First-principles data

[HSE06] Ta2FeMnSr2Ba2O12 in C2/m: theoretical electronic band gap = 2.11 eV
[r2SCAN] V2OS3 in P2_1/m (remark: the magnetic order is undecided): highest magnetic moment on any atom = 1.09 Bohr magnetons, saturation magnetization = 0.22 T, energy of the lowest non-ferromagnetic order relative to the ferromagnetic state = 0.0 meV per magnetic atom
[r2SCAN+U] TiMn3O6 in P31m: mass per unit volume = 4.81 g/cm^3, E_compound − E_competing phases = 97 meV atom⁻¹
[r2SCAN+rVV10] Sn2ZnSiO5 in P1: heat of formation = -1.98 eV atom⁻¹